Simulation summary

compound, space group, case, functional, computed energy separation between the highest filled and lowest empty states [eV]
SnAlCuSe₄, No. 74, "Hg substitutional on Cu (Hg_Cu), 1 in every 4 substituted", r2SCAN+rVV10, 0.000
Pt₃Se₄Te₂, -, "neutral Te vacancy defect (Vac_Te) (site 2 of 2) in a sheet, 27-site supercell", DFT-LDA, 0.156